Simulation summary

F/a-HfO<sub>2</sub> at 6.7 F atoms nm⁻², surface Hf atom (bonded to 4 O and 2 F, and to F of the adsorbate; 3.4 Å below the adsorbate-free surface's top heavy atom) beside intact adsorbed WF6, coverage 0.84 × 10¹⁴ cm⁻² | r2SCAN+rVV10 (remark: one small patch, and a learned potential made the glass; the surface is metastable, as it has a lower form; a bond of the surface opens) | shortest bond length Hf-O: 2.01 Å | longest bond length Hf-O: 2.57 Å | shortest bond length Hf-F: 2.10 Å | longest bond length Hf-F: 2.14 Å | bond length Hf-F (to the adsorbate): 2.09 Å